Calculated properties

sphalerite ZnTe, substitutional phosphorus on the tellurium site neighboring substitutional chlorine on the tellurium site, q = 0, point group Cs by r2SCAN → mean distance from P to 4 Zn neighbours (for the defect's P, 64-site cell, one k-point) 2.318 Å, mean distance from Cl to 3 Zn neighbours (for the defect's Cl, 64-site cell, one k-point) 2.593 Å, net spin moment 0 μB